Simulation summary

Crystal & Space group & Theory & Remark & ΔH$_{mix}$ relative to BaSr$_{2}$CaSe$_{4}$ (P2/m) and BaSr$_{2}$CaS$_{4}$ (P2/m) [meV atom⁻¹] \\
\hline
BaSr2CaSeS3 & Pm & SG4 & doubtful: it includes the strain energy of another functional's geometry & 11.19 \\